formula & symmetry & system & theory & remark & result \\
\hline
Li$_{2}$Ga$_{2}$SiGe$_{3}$O$_{12}$ & P1 & lattice parameters set to Li$_{2}$Al$_{2}$SiGe$_{3}$O$_{12}$ values & PBE0 & - & calculated E$_{gap}$ 5.95 eV \\
ordered Al$_{0.5}$In$_{0.5}$GaO$_{3}$ & P$\bar{3}$m1 & - & r²SCAN & without LO-TO splitting & top zone-centre optical mode 704 1/cm \\
TiNbRu$_{2}$ & Pmma & -1% biaxial strain parallel to (001) & PET-OMAD-S (machine-learned potential) & - & E(ε) − E(0) 2.657 meV/atom; ⟨σ$_{∥}$⟩ (tension positive) -2.860 GPa \\
TiHf$_{2}$NbO$_{8}$ & Pmmm & - & GGA-PBE & - & calculated E$_{gap}$ 0.00 eV \\
FeCo$_{2}$Ni & P4/mmm & -1% biaxial strain parallel to (100) & PET-OMat-S (machine-learned potential) & - & E(ε) − E(0) 1.247 meV/atom; ⟨σ$_{∥}$⟩ (tension positive) -1.954 GPa \\
GdTlSeTe & R3m & - & MACE-MPA-0 (machine-learned potential) & - & atomic volume 33.2 Å3/atom \\
TiNbS$_{4}$ & Cmmm & - & PET-OMat-S (machine-learned potential) & - & formation enthalpy -1.01 eV per atom \\
GeSi$_{2}$C$_{2}$ & R3m & - & GGA-PBEsol & - & formation enthalpy 0.22 eV per atom \\
TiNb$_{3}$Ru$_{8}$Al$_{4}$ & R$\bar{3}$m & - & GGA-PBEsol & - & cell length a 4.314 Å; c lattice constant 42.23 Å; density ρ 9.096 g cm⁻³; mean nearest-neighbor separation 2.620 Å; d$_{min}$(Ru–first shell) 2.589 Å; longest Ru bond length in the first coordination shell 2.683 Å \\
NaRhGe$_{3}$ & I4mm & - & PET-OMat-S (machine-learned potential) & - & Hill-averaged shear modulus G$_{H}$ 14.02 GPa; isotropic Young's modulus in the Voigt–Reuss–Hill (VRH) scheme 39.43 GPa; elastic stiffness constant C$_{11}$ 78.14 GPa; elastic stiffness constant C$_{12}$ 56.85 GPa; elastic stiffness constant C$_{13}$ 69.39 GPa; elastic stiffness constant C$_{33}$ 109.3 GPa \\
Cd3HgS3Se & P3m1 & - & HSE06@PBE & - & calculated E$_{gap}$ 0.90 eV \\
Ba$_{3}$Ti$_{2}$SnO$_{9}$ & Cmmm & sheared by +1.12% between the [010] and [100] axes & PBE+U & doubtful & conduction-band effective mass 1.46 m_e \\
MgMn$_{6}$Ga$_{3}$As$_{3}$ & P$\bar{6}$m2 & - & GGA-PBE & - & cell length a 5.131 Å; c lattice constant 8.298 Å; density ρ 6.914 g cm⁻³; mean nearest-neighbor separation 2.566 Å; d$_{min}$(Mn–first shell) 2.530 Å; longest Mn bond length in the first coordination shell 2.643 Å \\
SnSi11 & P3m1 & -1.5% biaxial strain in the (0001) plane & r²SCAN & - & relative change in the (0001) interplanar spacing 0.499 % \\
BeHgZn2Te4 & #5 & - & GLLB-SC & - & conduction-band effective mass 0.11 m_e \\
KBiNb$_{2}$O$_{6}$ & I$\bar{4}$2m & - & SevenNet-0 (machine-learned potential) & without LO-TO splitting & top zone-centre optical mode 703 1/cm \\